Calculated properties

We ran MACE-MPA-0 (machine-learned potential) on YSc2AlN4 (P2/m) (remark: doubtful: the cell and its end members may not have kept one structure) and found that its energy relative to the composition-weighted average of YSc$_3$N$_4$ and YAl$_3$N$_4$ in their Cmmm forms is 77.14 meV per atom.